## orthorhombic CaSO₄(001) covered by cubic AlP(110)
r2SCAN+rVV10 with HSE06 band edges results
valence offset (film less substrate): 3.56 eV
conduction offset (film less substrate): -2.39 eV

## cubic Si(111) covered by cubic Rb₂O(100), fit 3
r2SCAN+rVV10 with HSE06 band edges results
valence offset (film less substrate): -0.281 eV
conduction offset (film less substrate): 1.35 eV

## orthorhombic MoO₃(100) covered by ε-GaSe(0001)
r2SCAN+rVV10 with HSE06 band edges results
valence offset (film less substrate): 2.89 eV
conduction offset (film less substrate): 1.46 eV

## rocksaline MgMoN₂(10-12) covered by orthorhombic SrN₆(001)
r2SCAN+rVV10 with HSE06 band edges results
valence offset (film less substrate): -2.99 eV
conduction offset (film less substrate): 0.650 eV

## cubic BaSnO₃(100) covered by rhombohedral RbTmS₂(0001), fit 2
r2SCAN+rVV10 with HSE06 band edges results
remark: 4f levels left out
valence offset (film less substrate): 2.17 eV
conduction offset (film less substrate): 2.76 eV

## rhombohedral RbLaSe₂(0001) covered by hexagonal BN(0001)
r2SCAN+rVV10 with HSE06 band edges results
valence offset (film less substrate): -3.75 eV
conduction offset (film less substrate): -1.11 eV

## cubic Si(110) covered by cubic RbF(100), fit 4
r2SCAN+rVV10 with HSE06 band edges results
valence offset (film less substrate): -4.48 eV
conduction offset (film less substrate): 2.15 eV

## Cm ScAl3N4(010) [wurtzite (11-20)] on P63/mmc WSe2(0001)
r2SCAN+rVV10 with HSE06 band edges results
valence offset (film less substrate): -1.01 eV
conduction offset (film less substrate): 2.61 eV

## monoclinic ZrO₂(11-1) covered by cubic InSb(100)
r2SCAN+rVV10 with HSE06 band edges results
valence offset (film less substrate): 3.96 eV

## hexagonal CdS(10-10) covered by rhombohedral InSe(0001)
r2SCAN+rVV10 with HSE06 band edges results
valence offset (film less substrate): 0.240 eV
conduction offset (film less substrate): -0.828 eV

## cubic Gd₂O₃(110) covered by cubic Dy₂O₃(110)
r2SCAN+rVV10 with HSE06 band edges results
remark: 4f levels left out
valence offset (film less substrate): -0.0536 eV
conduction offset (film less substrate): 0.0467 eV

## trigonal SiO₂(01-11) covered by cubic BaS(100)
r2SCAN+rVV10 with HSE06 band edges results
valence offset (film less substrate): 2.36 eV
conduction offset (film less substrate): -2.44 eV

## Fm-3m LuN(100) on F-43m InP(110)
r2SCAN+rVV10 with HSE06 band edges results
valence offset (film less substrate): 0.415 eV
conduction offset (film less substrate): 0.0966 eV

## rock-salt NiO(100) covered by 2H-AgAlO₂(10-10)
r2SCAN+rVV10 with HSE06 band edges results
valence offset (film less substrate): -1.14 eV
conduction offset (film less substrate): -2.90 eV

## Fm-3m PbSe(100) on F-43m Li2AgSb(100)
r2SCAN+rVV10 with HSE06 band edges results
valence offset (film less substrate): -1.28 eV
conduction offset (film less substrate): -1.63 eV

## P-3m1 La2O3(01-11) on R-3m NaErS2(10-11), fit 3
r2SCAN+rVV10 with HSE06 band edges results
remark: 4f levels left out
valence offset (film less substrate): -1.91 eV
conduction offset (film less substrate): 0.229 eV

## orthorhombic TlF(001) covered by rhombohedral RbHoO₂(0001)
r2SCAN+rVV10 with HSE06 band edges results
remark: 4f levels left out
valence offset (film less substrate): 2.80 eV
conduction offset (film less substrate): 4.37 eV

## tetragonal SrHBr(001) covered by spinel ZnRh₂O₄(100)
r2SCAN+rVV10 with HSE06 band edges results
valence offset (film less substrate): 0.506 eV
conduction offset (film less substrate): -1.34 eV

## half-Heusler YNiSb(100) covered by tetragonal ThOTe(001)
r2SCAN+rVV10 with HSE06 band edges results
valence offset (film less substrate): -0.558 eV
conduction offset (film less substrate): -0.417 eV

## P42/mnm ZnF2(101) on P42/mnm TiO2(101), fit 2
r2SCAN+rVV10 with HSE06 band edges results
valence offset (film less substrate): -1.54 eV
conduction offset (film less substrate): 1.23 eV

## zinc-blende ZnTe(100) covered by tetragonal ZnGa₂Te₄(100)
r2SCAN+rVV10 with HSE06 band edges results
valence offset (film less substrate): 0.0110 eV
conduction offset (film less substrate): -0.484 eV

## P63/mmc InSe(0001) on P63/mmc SrIn2P2(0001), fit 2
r2SCAN+rVV10 with HSE06 band edges results
valence offset (film less substrate): -0.588 eV
conduction offset (film less substrate): -0.468 eV

## orthorhombic LaOS(110) covered by cubic SrS(100), fit 2
r2SCAN+rVV10 with HSE06 band edges results
valence offset (film less substrate): -0.974 eV
conduction offset (film less substrate): -0.0706 eV

## Pbca HfO2(010) on Fm-3m Cs2SnCl6(100)
r2SCAN+rVV10 with HSE06 band edges results
valence offset (film less substrate): 0.0870 eV
conduction offset (film less substrate): 2.18 eV